Calculations on Pt replacing Y (PtY) in Al₃N₄Y (Cm, no. 8) (ordered phase of the alloy) with r2SCAN yield a QTAIM charge of the Pt atom with the defect in the +3 charge state of 1.03 e, a QTAIM charge of the Pt atom with the defect in the +2 charge state of 0.89 e, a QTAIM charge of the Pt atom with the defect in the +1 charge state of 0.73 e, a QTAIM charge of the Pt atom with the defect in the 0 charge state of 0.45 e, a QTAIM charge of the Pt atom with the defect in the -1 charge state of 0.17 e and a QTAIM charge of the Pt atom with the defect in the -2 charge state of -0.18 e. With r2SCAN, we obtain for Pt at an interstitial site (Ptᵢ) in Al₃As₄In (P4̄3m, no. 215) (ordered phase of the alloy) a QTAIM charge of the Pt atom with the defect in the +2 charge state of -1.17 e, a QTAIM charge of the Pt atom with the defect in the +1 charge state of -1.26 e, a QTAIM charge of the Pt atom with the defect in the 0 charge state of -1.38 e and a QTAIM charge of the Pt atom with the defect in the -1 charge state of -1.60 e. Calculations on Pt at an interstitial site (Ptᵢ) in MgSe₂Zn (P4̄m2, no. 115) (ordered phase of the alloy) with r²SCAN+rVV10 yield a QTAIM charge of the Pt atom with the defect in the +2 charge state of -0.14 e, a QTAIM charge of the Pt atom with the defect in the +1 charge state of -0.31 e and a QTAIM charge of the Pt atom with the defect in the 0 charge state of -0.64 e.